First-principles data

With r2SCAN, we obtain for the C40 NbSi2(0001) / 7 atomic planes of Ta-terminated rock-salt TaN(111) / C40 NbSi2(0001) junction (listed from the bottom up, matched at 3:7:3 surface cells, strained by up to 0.6%, each crystal's close-packed rows turned from the last one's by 17° then 17°) (remark: an idealized interface) a net Bader charge per area of the lower NbSi2 of -2.9 e/nm², a net Bader charge per area of the TaN of 5.7 e/nm² and a net Bader charge per area of the upper NbSi2 of -2.8 e/nm².